Computed values

Within harmonic transition-state theory on rev-vdW-DF2, the reaction RuO(Cp)* → Ru(Cp)* + O* on Ru(10-11) (remark: this method missed its lab check on barriers) is found to have a log10 k_fwd (s⁻¹) at 200 °C of 11.2, a log10 k_fwd (s⁻¹) at 300 °C of 11.5, a log10 k_fwd (s⁻¹) at 400 °C of 11.7 and a log10 kb (s⁻¹ per site, unit coverages) at 300 °C of 6.4. The (H_i–F_O) defect complex in corundum (Al2O3) (charge -1, spin 1/2, about C1 symmetry, nucleus: Al with 6 O at 1.79 to 2.00 Å, 3.22 Å from the atom with the most spin) was studied in DD-PBE0 on HSE06 geometries (remark: this charge is never the stable one; the isotropic part lacks core polarization), where its a_iso(²⁷Al) equals 44.7 MHz and its b(²⁷Al) = (A∥ − A_iso)/2 equals 2.10 MHz. Within r2SCAN+rVV10, Ge(111), with one H on each top Ge atom, after replacing 0.8 H per nm² by I (1.25 nm² cell) is found to have an average Bader charge on added I atoms coordinated to 1 Ge of -0.37 e and a d_I-Ge (avg.), added I bound to 1 Ge of 2.568 Å. Within LDA, t-Hf0.5Zr0.5O2:Ba (P42/nmc) with 3.12% Ba on the cation sublattice and 1.56% charge-compensating V_O on the O sublattice (epitaxially strained to the (111) plane of the polar phase at +3% biaxial strain, in its own lowest-energy orientation, single Zr16Hf15BaO63 SQS) (remark: not checked against measurements; the tetragonal cell is distorted, and is tetragonal only on average) is found to have a mean electronic dielectric constant of 5.29. (2,4-dimethylpentadienyl)(ethylcyclopentadienyl)ruthenium adsorbed on a full inhibitor layer of acetic acid (bound by AcOH + OH* → C2H3O2* + H2O; 3.4 per nm²), less one molecule per cell, on amorphous SiO2 surface bearing 4.1 OH groups per nm² (1.45 nm² supercell) was studied in transition-state theory on optB88-vdW//r2SCAN+rVV10 (remark: not checked against measurements; one patch of a glass that a learned potential made; the slab has a lower form; with estimated vibrations), where its kB T² d ln k_des/dT for molecular desorption at 250 °C equals 0.95 eV, its log10 of the first-order rate constant for molecular desorption in s⁻¹ at 150 °C equals 7.6, its log10 of the first-order rate constant for molecular desorption in s⁻¹ at 250 °C equals 9.8 and its log10 of the first-order rate constant for molecular desorption in s⁻¹ at 350 °C equals 11.2. Within ωB97M(2)//PBE0-D3(BJ), the gas-phase reaction Ir(MeCp)(chd) + HF → IrF(chd) + MeCpH (chd: 1,3-cyclohexadiene) (remark: not checked against measurements) is found to have a reaction enthalpy ΔHr at T = 298 K of 205.1 kJ mol⁻¹. gaseous GaCl2(AsH3)⁻ (singlet, anion of: (arsine)dichlorogallium) was studied in ωB97X-D3(BJ), where its stockholder (Hirshfeld) charge on Ga equals -0.04 e, its minimum Hirshfeld charge on a single Cl atom equals -0.46 e, its highest Hirshfeld charge on any Cl atom equals -0.44 e and its Hirshfeld charge on the arsine ligand equals -0.06 e. Within RPBE, hydrogen at the coincidence-lattice interface of copper (111) with the (0001) face of β-phase Si3N4 (interfacial solute density of one atom per 0.50 nm², 9:1 surface cells in coincidence at 0°, Si3N4 side strained by -0.3% and -0.3%) (remark: not checked against measurements; an idealized interface, with no sites tried inside the Si3N4) is found to have an E_seg,min (from a bulk Cu interstitial site, negative if bound) of -0.54 eV. gaseous YBr2 (name: yttrium dibromide) was studied in B2GP-PLYP-D3(BJ)//ωB97X-D3(BJ) (remark: not checked against measurements), where its vertical ionization potential equals 6.66 eV, its AIE equals 6.57 eV, its EA (vertical) equals 1.45 eV, its EA_adiab equals 1.62 eV and its anion vertical detachment energy equals 1.67 eV. Within scalar-relativistic PBE0, the Ag–W pair (neutral atoms, isolated) (zero of energy at infinitely separated atoms, lowest electronic state obtained) (remark: not checked against measurements; lacks spin-orbit coupling, which matters here) is found to have a V(r = 1.1 Å) of 156.0 eV, a V(r = 1.2 Å) of 99.19 eV, a V(r = 1.3 Å) of 63.71 eV, a V(r = 1.4 Å) of 41.32 eV, a V(r = 1.5 Å) of 26.67 eV and a V(r = 1.6 Å) of 17.08 eV. Within r2SCAN+rVV10, a single Ru adatom on Mo(110) under 1.5% of biaxial compression (remark: this method missed its lab check on metal adatoms) is found to have an adatom adsorption energy, E_ads = E(slab+atom) − E(slab) − E(atom) of -6.196 eV. an IrAl/HfO2/IrAl capacitor (polar Pca2_1 (001) film, (110) electrodes, short-circuited) (monodomain ferroelectric 8 cation layers thick, CsCl-phase IrAl strained to be commensurate with it, sharp interfaces, zero of polarization at cubic fluorite) was studied in PBEsol with a finer k-mesh on r2SCAN+rVV10 geometries (remark: the same calculation in HSE06 missed its lab check; sensitive to the k-mesh), where its electron Schottky barrier height with polarization pointing away from the interface equals 2.25 eV, its electron SBH at the interface on the head side of the polarization vector equals 2.19 eV, its φBp at the interface where P points from the electrode into the film equals 2.14 eV and its hole barrier Φh at the interface with positive bound polarization charge equals 2.21 eV.